First-principles data

| Crystal | Case | Theory | Remark | Overall reaction energy per atom removed [eV] |
|---|---|---|---|---|
| fluorinated (-111) surface of monoclinic ZrO2 with 18.0 F atoms per nm² | reaction Zr* + 4 F* + 4 Ga(NMe2)3(g) → Zr vacancy + Zr(NMe2)4(g) + 4 GaF(NMe2)2(g) at a top Zr atom (originally bonded to already come out onto the surface, 6.4 Å from its site, and has 6 F), after surface restructuring, in a cell of 1.33 nm² | ωB97M-V//r2SCAN+rVV10 | r2SCAN+rVV10 missed its lab check on which materials etch; the surface has many rebuilt forms, and lower ones may exist; the surface is metastable, as it has a lower form | 4.67 |
| HfF4(100) with one added HfF4 unit | reaction Hf* + 4 F* + 2 HBr(g) → HfF2Br2(g) + 2 HF(g) at the added Hf atom (originally bonded to 6 F), 1.52 nm² cell | r2SCAN+rVV10 | this method missed its lab check on which materials etch | 2.48 |